ruthenium zirconium nitride (RuZr$_{2}$N) (#71) was studied in rMS-RPBEl, where its D(E) averaged from about 0.2 eV below to about 0.2 eV above E$_{F}$ equals 0.927 states/eV per atom and its average Fermi velocity equals 2.625 10⁵ m/s.

Within HSE06, barium zirconium palladium antimonide (BaZrPd$_{2}$Sb$_{2}$) (#164) (-3% biaxial strain in the (0001) plane) is found to have a D(E) averaged from about 0.2 eV below to about 0.2 eV above E$_{F}$ of 0.330 states/eV per atom.